Simulation summary

| Formula | Space group | Case | Method | Distance from the In atom to its nearest neighbour, O (charge 0) [Å] | Displacement of the In atom from the lattice site (charge 0) [Å] | Distance from the In atom to its nearest neighbour, O (charge -1) [Å] | Displacement of the In atom from the lattice site (charge -1) [Å] |
|---|---|---|---|---|---|---|---|
| HZO | Cmmm | substitutional In on the Zr site (InZr) | r2SCAN | 2.14 | 0.08 | 2.14 | 0.00 |